Computed values

Ru(0001) with a quarter monolayer of atomic oxygen adsorbed at hcp hollows in a (2×2) arrangement, Al atom (in C2H6Al; bonded to 2 C, and to O and 2 Ru of the surface) of reacted AlMe3 (split into C2H6Al (on O and Ru) and CH3 (on Ru)), coverage 0.99 × 10¹⁴ cm⁻² by r²SCAN ΔSCF on r²SCAN+rVV10 geometries (remark: not checked against measurements; other products may be lower) -> core-level Al 2p3/2 binding-energy shift (relative to Al bonded to 3 C in gaseous AlMe3, after adding the adsorbate-free surface's work function) -1.28 eV, initial-state part of the Al 2p3/2 shift (relative to Al bonded to 3 C in gaseous AlMe3, after adding the adsorbate-free surface's work function) 1.53 eV, final-state (screening) part of the Al 2p3/2 shift (relative to Al bonded to 3 C in gaseous AlMe3, after adding the adsorbate-free surface's work function) -2.81 eV